First-principles data

Compound & Symmetry & Case & Method & Remark & Result \\
\hline
AlGa3TeSeS2 & P1 & P1 order with 0% unlike pairs & rev-vdW-DF2 & doubtful: it relaxed to a cell whose proportions differ from the given one's by over 8% & energy relative to the Cm order 29.79 meV/atom \\
CsMnO$_{4}$Rb$_{2}$ & I-42m & - & TASK & - & magnetic moment 0.2 μB per atom \\
ordered Mg$_{0.125}$Cd$_{0.75}$Zn$_{0.125}$S & P-42m & pressurized to 4 GPa & GLLB-SC & - & hole mass (harmonic mean over directions) 0.467 m_e \\
SnGe3STeSe2 & Amm2 & - & DFT (LDA) & doubtful: it includes the strain energy of another functional's geometry & energy relative to the Pm order with 62% unlike pairs 11.12 meV/atom \\